Computed values

amorphous InGaZnO4 of low density (5.53 g/cm³), In atom (with a share of the trapped electrons; neighbours O at 2.02, 2.21 and 2.32 Å; nearest metal Zn at 2.43 Å; 2.98 Å from the defect) at an O vacancy holding one H (charge -1; as H on metal; the missing O was bonded to 3 In and 1 Ga; nearest metals Ga at 1.9 Å, In at 2.6 Å, In at 2.7 Å, In at 3.1 Å and Ga at 3.2 Å) by r²SCAN (remark: a learned potential made the glass; metals trap two of the electrons, and in HSE06 such forms are almost never as stable as charge +1; includes a lasting rearrangement of the glass) → sphere-projected s population difference for the same atom (defective minus defect-free) 0.23